Simulation summary

In4As3P in Pm-3m by PET-OMAD-S (machine-learned potential) → volume 22.1 Å³ per atom
SrZnAsI in R-3m by r2SCAN+D3(BJ) → lowest optical phonon at the zone centre (negative if imaginary) 27.93 cm⁻¹